SnAu<sub>2</sub>In in F-43m, cell parameters taken from AgAu<sub>2</sub>Sn | LDA (VWN) | density of electronic states g(E) within roughly 0.2 eV on either side of the Fermi level 0.452 states/eV per atom | average v<sub>F</sub> 11.35 10⁵ m/s
alpha-WSi<sub>2</sub>, ε_[001] = -2.4%, uniaxial | PET-MAD-S 1.6 (machine-learned potential) | E<sub>strained</sub> − E<sub>unstrained</sub> 11.76 meV/atom | applied uniaxial stress (σ > 0 for tension) -11.98 GPa